Calculated properties

HSE06 predicts that triclinic Bi7CuIn4Ta3ReO28 (space group P1, #1) has a cell volume per atom of 14.3 Å^3/atom.
LDA gives hexagonal Ta3V2BeSi3 (space group P63/mcm, #193) a cell volume per atom of 13.2 Å^3/atom.
r2SCAN predicts that InGaN2 (space group Pmc21) has a cell volume per atom of 13.3 Å^3/atom.
r2SCAN gives Al3O4(OH) (space group P1) a cell volume per atom of 8.1 Å^3/atom.